DFT results

| formula | case | functional | remark | result |
|---|---|---|---|---|
| amorphous InGaZnO_x (In/Ga/Zn molar ratio 3/2/1) | Ga atom (bonded to 5 O; to 4 O without the defect; 3.76 Å from the defect) at interstitial H (charge -1; as H on metal; nearest metals Zn at 1.7 Å, In at 1.8 Å, In at 2.6 Å, In at 3.3 Å and Ga at 3.7 Å) | LAK on r2SCAN geometries | such values missed their lab check; a learned potential made the glass; usually not the lowest form at this charge; the sign means little, as η is near 1 | C_Q (e²qQ/h) of ⁷¹Ga -17.8 MHz |
| In-Ga-O in the amorphous phase (In:Ga at. ratio 1:1) | Ga atom (neighbours O at 1.92, 1.94 and 2.05 Å; H at 1.70 Å; nearest metal Ga at 2.54 Å; 1.7 Å from the defect) at an O vacancy holding one H (charge -1; as H on metal; the missing O was bonded to 2 In and 2 Ga; nearest metals Ga at 1.9 Å, In at 2.1 Å, In at 2.2 Å, Ga at 2.3 Å and Ga at 3.6 Å) | HSE06 on r2SCAN geometries | such values missed their lab check; a learned potential made the glass; metals trap two of the electrons, and in HSE06 such forms are almost never as stable as charge +1 | C_Q (e²qQ/h) of ⁷¹Ga 19.0 MHz; η (EFG) 0.73 |
| amorphous In-Ga oxide (In:Ga = 1:2) | Ga atom (bonded to 4 O at 1.82 to 1.88 Å) (the higher in coupling of 2 such), defect-free, quenched sample 8 | r2SCAN with semicore states | such values missed their lab check; a learned potential made the glass | C_Q (e²qQ/h) of ⁷¹Ga 14.4 MHz |
| amorphous In-Ga oxide (In:Ga = 1:5) | Ga atom (bonded to 4 O and 1 H; to 4 O without the defect; 1.82 Å from the defect) at an O vacancy with two H 3.9 and 4.1 Å away (charge 0; as two H on metals; the missing O was bonded to 3 Ga; the metals nearest to the vacant site are Ga at 2.1 Å, Ga at 2.1 Å, Ga at 2.8 Å, Ga at 2.9 Å and Ga at 2.9 Å) | HSE06 on r2SCAN geometries | such values missed their lab check; a learned potential made the glass; includes a lasting rearrangement of the glass | C_Q (e²qQ/h) of ⁷¹Ga -21.8 MHz |